Calculated properties

lead scandium oxide (Pb3Sc4O9) (R-3m, no. 166) was studied in MACE-MPA-0+D3(BJ) (machine-learned potential), where its E_f equals -2.73 eV per atom.

Within hybrid DFT (HSE06), ordered Ba2Ga3Al4Si0.5Ge0.5 (I-42m, no. 121) is found to have an E_f of -0.39 eV per atom.